compound & symmetry & theory & result \\
\hline
RbOsF8 & P4/nmm & r²SCAN & max. atomic-sphere spin moment ms 0.47 μ_B \\
SrFeGa4 & Pmma & r²SCAN & max. atomic-sphere spin moment ms 2.15 μ_B \\
Cr3GeN & P-421m & r²SCAN & max. atomic-sphere spin moment ms 2.51 μ_B; altermagnetic stabilisation energy, min E_other − min EAM -117 meV per magnetic atom \\
monoclinic Sr3ZrV2O9 & C2 & r²SCAN+U & max. atomic-sphere spin moment ms 0.75 μ_B; altermagnetic stabilisation energy, min E_other − min EAM -27 meV per magnetic atom \\
monoclinic VS3 & P2_1/m & r²SCAN+rVV10 & max. atomic-sphere spin moment ms 1.07 μ_B \\
monoclinic Ta2VS6 & Cm & r²SCAN+rVV10 & max. atomic-sphere spin moment ms 1.41 μ_B \\
monoclinic LaPd2F8 & C2/m & r²SCAN & max. atomic-sphere spin moment ms 0.36 μ_B \\
monoclinic C4H8Cl2NpO3 & C2/c & r²SCAN+rVV10 & max. atomic-sphere spin moment ms 0.79 μ_B \\
CaLa2FeO6 & P-1 & r²SCAN+U & max. atomic-sphere spin moment ms 1.86 μ_B \\
monoclinic Rb2TlNpSe4 & P2/m & r²SCAN+rVV10 & max. atomic-sphere spin moment ms 3.43 μ_B \\
Al2VCl8 & C2/c & r²SCAN+U+rVV10 & max. atomic-sphere spin moment ms 2.50 μ_B \\
tetragonal Mn3Pt12Ag & P4/mmm & r²SCAN & max. atomic-sphere spin moment ms 4.09 μ_B \\
monoclinic Na5RhO4 & C2/m & r²SCAN & max. atomic-sphere spin moment ms 1.12 μ_B \\
tetragonal Y2VIr4Ge3 & P-4m2 & r²SCAN & max. atomic-sphere spin moment ms 1.05 μ_B \\
betaII-Li2FeSiO4 & - & r²SCAN+U & max. atomic-sphere spin moment ms 3.34 μ_B; altermagnetic stabilisation energy, min E_other − min EAM -3.6 meV per magnetic atom \\
monoclinic SrFe2Cl8 & C2/c & r²SCAN+U+rVV10 & max. atomic-sphere spin moment ms 3.86 μ_B; altermagnetic stabilisation energy, min E_other − min EAM -3.8 meV per magnetic atom \\